SnSe/MgAl2S4 vdW heterojunction; HSE06 with r²SCAN's spin-orbit shift; calculated lower sheet's gap: 3.02 eV; calculated upper sheet's gap: 1.51 eV